Calculated properties

| formula | case | theory | remark | log10(k1/s⁻¹), forward step, T = 200 °C | log10(k1/s⁻¹), forward step, T = 300 °C | log10(k1/s⁻¹), forward step, T = 400 °C | log10 of the reactive sticking coefficient at 300 °C |
|---|---|---|---|---|---|---|---|
| decomposition of adsorbed Zn(C2H5)2 to adsorbed Zn(C2H5) and adsorbed C2H5 on Mo(110) with 14.3 preadsorbed Zn atoms per nm² | slab area 1.12 × 10⁻¹⁴ cm² per cell | harmonic transition-state theory on optB88-vdW//rev-vdW-DF2 | the same calculation in rev-vdW-DF2 missed its lab check on clean surfaces' barriers; may be too fast, as any rise to the separated fragments isn't counted | 10.8 | 11.0 | 11.1 | -0.1 |